Calculated properties

Au in Fm-3m, #225, -3% biaxial strain in the (111) plane by HSE06 => calculated band gap 0.0 eV; vs experiment: unstrained Au (Fm-3m): band gap = 0 eV (a metal, no gap)
In5P2Sb3 in I-4m2 by HISS => calculated band gap 0.6 eV
NiAs-type AuSn, +1% uniaxial strain along [1-100] by HSE06 => calculated band gap 0.0 eV; vs experiment: unstrained AuSn (B8_1, P63/mmc): band gap = 0 eV (a metal, no gap)
Hf2ZrN2 in R3m, #160 by LDA => calculated band gap 0.0 eV
Ba2PbSnSe3S in Pm, #6, +1% uniaxial strain along [001] by DD-r2SCANH => calculated band gap 2.1 eV
CsCO3 in R-3c, #167 by HISS => calculated band gap 0.0 eV
MgAl2SnO6 in R3, #146, +1% biaxial strain in the (0001) plane by HSE06 => calculated band gap 5.0 eV
half-Heusler HfPtGe, at 5 GPa by ωB97X => calculated band gap 5.5 eV
CaGaH5 in P21, +1% biaxial strain in the (001) plane by HSE06 => calculated band gap 3.3 eV
Pb4SSe2Te in P4/mmm, #123, -0.5% biaxial strain in the (001) plane by HSE06 => calculated band gap 0.5 eV
BaCuGe3 in I4mm, #107, on the lattice of BaAuGe3 by HSE06 => calculated band gap 0.0 eV
NaInSnF6 in P312, #149, +1% biaxial strain in the (0001) plane by LDA (VWN) => calculated band gap 3.3 eV
Ir5ZnAl4 in P4/mmm, #123 by HSE06 => calculated band gap 0.0 eV
Ag2SiS3 in Cc, #9, -3% uniaxial strain along [010] by HSE06 => calculated band gap 2.5 eV
CdZn3S3Se in R3m, #160 by optB86b-vdW => calculated band gap 1.2 eV
CsRb5Au4I2 in C2, #5 by r2SCAN+D3(BJ)-ATM+SOC => calculated band gap 3.1 eV
TiMoS3Se in P3m1, #156, +2.25% uniaxial strain along [11-20] by vdW-DF-cx => calculated band gap 0.0 eV
Sr2AgCuAs2 in P-6m2 by rSCAN => calculated band gap 0.2 eV
LaPdNiP2 in I-4m2, #119 by r2SCAN-L => calculated band gap 0.0 eV
CrTiSiC3 in P3m1, on the lattice of WTiSiC3 by HISS (remark: doubtful) => calculated band gap 0.6 eV
CrSi in P2_13, #198 by HSE06 => calculated band gap 0.0 eV; vs experiment: band gap = 0 eV (metallic, no gap)
La2NbAsO8 in I-4m2 by HSE06 => calculated band gap 6.1 eV
MgAs2 in I4_122, #98, +3.6% shear strain between [110] and [001] by DSH => calculated band gap 1.5 eV
Al6PAs5 in P-4m2, #115, at 4 GPa by GW (G₀W₀@r2SCAN) => calculated band gap 2.1 eV
Mo2Pt3Ag3 in Amm2 by HSE06 => calculated band gap 0.0 eV
AgSn2Te3 in Immm, +3% uniaxial strain along [010], other dimensions held by r²SCAN => calculated band gap 0.0 eV
Mg2Ni4AsP3 in Amm2, #38 by r2SCAN+rVV10+SOC => calculated band gap 0.0 eV
ZrAg5 in P-62m, #189 by HSE06 => calculated band gap 0.0 eV
CaMnSn in P4/nmm, #129 by optPBE-vdW (remark: doubtful: the gap is so narrow that the bands may be crossed or inverted) => calculated band gap 0.1 eV
wurtzite ZnSe in P6_3mc, #186, -4.5% biaxial strain in the (10-10) plane by WC => calculated band gap 1.4 eV; vs experiment: unstrained ZnSe (wurtzite, P63mc): band gap = 2.8 eV (300 K, direct)
YGaCO in R-3m, #166 by MVS => calculated band gap 1.2 eV
3R-WSe2, +0.5% biaxial strain in the (0001) plane by rev-vdW-DF2 => calculated band gap 1.0 eV; vs experiment: unstrained WSe2 (phase not stated): band gap = 1.2 eV (layer-type structure)